Crystal, Space group, System, Method, Remark, Electron effective mass [m_e], experiment
GeBi4Te7, P-3m1, external pressure of 4 GPa, rev-vdW-DF2, doubtful, 0.10, "GeBi4Te7 (P-3m1): electron mass 0.27 m_e (conductivity mass, strongly degenerate n-type, reflectivity)"
TaSbO5, P2/m, -, PBEsol, -, 0.42, -
InF3, Pm-3m, -2% biaxial strain in the (110) plane, PBE, -, 0.41, -
WAs2O7, P2_1/c, under biaxial strain of +1.6% in the (010) plane, PBE, -, 1.02, -
otavite (cadmium carbonate), R-3c, -, rVV10, -, 0.54, -
CdZnTe2, P-4m2, -, PW91, -, 0.06, -
cubic BaSnO3, Pm-3m, -0.5% uniaxial strain along [001], PBEsol, -, 0.16, "BaSnO3 (Pm-3m): electron mass 0.4 m_e (film, 298 K, from thermopower versus carrier density, La-doped, thermopower modulation)"
Li2SrSnS4, I-42m, uniaxial strain ∥ [100]: +1.2%, PBEsol, doubtful, 0.48, -
Rb2PbO3, Cmcm, -, PBEsol, -, 0.42, -
PZT 50/50 (Pb2ZrTiO6), P4mm, -, r2SCAN, doubtful, 0.91, -
Cd2ZnTe3, I-4m2, -3% uniaxial strain along [001], PBE+D3(BJ), -, 0.07, -
HfSn3S2Se6, P3m1, under biaxial strain of -0.8% in the (0001) plane, PBE+D3(BJ), -, 0.45, -
CdZn3S4, Cm, at 12 GPa, PBE+D3(BJ), -, 0.19, -
GaAl4Sb5, I-4, -, PBE, -, 0.06, -
KBaTiBiO6, F-43m, external pressure of 12 GPa, PBE, -, 0.35, -
Mg3ZnO4, C2/m, "-3.6% biaxial strain in the (001) plane, other dimensions held", vdW-DF-C09, -, 0.33, -